Simulation summary

orthorhombic NbOsO$_4$ in Pca2$_1$; DFT-r2SCAN; density: 8.63 g/cm³; cohesive energy: 6.31 eV per atom
Cu2AsF in Cmcm; r²SCAN+rVV10; density: 6.81 g/cm³; energy above the convex hull of competing phases: 283 meV/atom; cohesive energy: 3.54 eV per atom; DOS(E$_F$): 0.37 per eV per atom
Sr6Nb4O15 in P-1; DFT-r2SCAN; density: 5.47 g/cm³; cohesive energy: 6.28 eV per atom; DOS(E$_F$): 0.177 per eV per atom
hexagonal AgCu$_2$Ir in P$\bar{6}$m2; DFT-r2SCAN; density: 12.87 g/cm³; energy above the convex hull of competing phases: 142 meV/atom; cohesive energy: 4.30 eV per atom; DOS(E$_F$): 0.54 per eV per atom
tetragonal Co$_3$Si$_5$ in I4/m; DFT-r2SCAN; density: 5.54 g/cm³; energy above the convex hull of competing phases: 21 meV/atom; cohesive energy: 5.09 eV per atom; DOS(E$_F$): 0.23 per eV per atom
hexagonal Ni$_5$CaH$_7$ in P6$_3$mc; DFT-r2SCAN; density: 5.46 g/cm³; energy above the convex hull of competing phases: 49 meV/atom; cohesive energy: 3.39 eV per atom; DOS(E$_F$): 0.37 per eV per atom
monoclinic NbRuO$_5$ in P2$_1$/c; r²SCAN+rVV10; density: 5.67 g/cm³; energy above the convex hull of competing phases: 58 meV/atom; cohesive energy: 5.90 eV per atom; DOS(E$_F$): 0.24 per eV per atom
monoclinic Nb$_8$CoSi$_2$Te$_8$ in C2; r²SCAN+rVV10; density: 6.61 g/cm³; energy above the convex hull of competing phases: 45 meV/atom; cohesive energy: 5.30 eV per atom; DOS(E$_F$): 0.16 per eV per atom
orthorhombic rubidium ruthenate(VI) in Pnma; DFT-r2SCAN; density: 4.01 g/cm³; energy above the convex hull of competing phases: -60 meV/atom; cohesive energy: 4.21 eV per atom
triclinic Ga$_2$Mg$_2$O$_5$ in P$\bar{1}$; DFT-r2SCAN; density: 4.98 g/cm³; energy above the convex hull of competing phases: 39 meV/atom; cohesive energy: 5.07 eV per atom
rhombohedral Ni$_2$C in R$\bar{3}$m; DFT-r2SCAN; density: 7.93 g/cm³; energy above the convex hull of competing phases: 151 meV/atom; cohesive energy: 5.49 eV per atom; DOS(E$_F$): 0.77 per eV per atom
monoclinic gold monosulfide in C2/m, no spin; r²SCAN+rVV10; density: 8.87 g/cm³; cohesive energy: 3.52 eV per atom
monoclinic TaRuHfO$_7$ in P2$_1$/c; r²SCAN+rVV10; density: 8.16 g/cm³; energy above the convex hull of competing phases: 68 meV/atom; cohesive energy: 6.73 eV per atom
orthorhombic V$_2$TaZrSe$_6$ in Pmc2$_1$; r²SCAN+rVV10; density: 6.78 g/cm³; energy above the convex hull of competing phases: 45 meV/atom; cohesive energy: 5.19 eV per atom; DOS(E$_F$): 0.27 per eV per atom
MgCoPdO3 in Imm2; r²SCAN+U; density: 6.42 g/cm³; energy above the convex hull of competing phases: 215 meV/atom
monoclinic CdNa$_2$GeS$_4$ in Pc, no spin; r²SCAN+rVV10; density: 3.03 g/cm³; cohesive energy: 3.41 eV per atom